Simulation summary

The band of the antisymmetric C-H stretch of CH3 bonded to N (the highest in wavenumber of 3 such; one mode per cell) at the reacting site after the step O-H* + Hf(NEtMe)4 → O-Hf(NEtMe)3* + HNEtMe on α-cristobalite SiO2(101) surface with 4.9 single silanol groups per nm² (1.6 nm² cell) was studied in rev-vdW-DF2 (remark: not checked against measurements; the product may have lower forms), where its infrared intensity (per cell, field normal to the surface) equals 2.9 km/mol.

The band of the Si-H stretch of SiH bonded to Ge and two Si (one mode per cell) at the reacting site before the step SiH2Cl2(g) → SiHCl2* + H* (at two bonded surface atoms (bare Ge and bare Ge)) on Si(110) slab with H atoms on the remaining surface sites (1.3 nm² cell) was studied in GGA-PBEsol (remark: not checked against measurements), where its infrared intensity (per cell, field normal to the surface) equals 6.6 km/mol.

Within rev-vdW-DF2, the band of the bend of NH bonded to two Si (mixed with the Si-N stretch of NH2 bonded to Hf and Si; the 3rd highest in wavenumber of 4 such; one mode per cell) at the reacting site before the step N-HfCl3* + NH3 → N-HfCl2(NH2)* + HCl (earlier: HfCl4 binds at N-H and loses Cl as HCl) on (0001)-oriented β-Si3N4 with 6.0 NH2 and 6.0 NH surface species per nm² (1.5 nm² cell) (remark: not checked against measurements; less sure, as it couples to atoms that were held) is found to have an infrared intensity (per cell, field normal to the surface) of 0.0 km/mol.